Calculated properties

Q: What does ωB97X-D3(BJ) give for the transition state of the gas-phase abstraction Cu(P(CH3)3)Cp + Cl → Cu(P(CH2)(CH3)2)Cp + HCl (reaction path with 2S+1 = 2)?
A: The modulus of the imaginary frequency ω‡ is 1006 cm⁻¹, the overall charge on the first reactant's atoms by Hirshfeld (stockholder) partitioning is 0.24 e and the excess of spin-up over spin-down electrons on the first reactant's atoms is 0.70.